cubic GaAs (#216), Ga-site Si at the Ga-core Frank partial dislocation of vacancy character, Burgers vector 1/3⟨111⟩, line along ⟨110⟩, fault plane (111), lowest core structure found, one defect per 16.0 Å of line by r2SCAN → dNN(Si) at the dislocation core, q = +1 2.35 Å, Löwdin charge on Si at the dislocation core in charge state +1 0.27 e, separation between the most favourable binding site and the centre of the dislocation core in charge state +1 3.3 Å, excess Voronoi cell volume in the defect-free core at its preferred segregation site (charge state +1) -2.9 %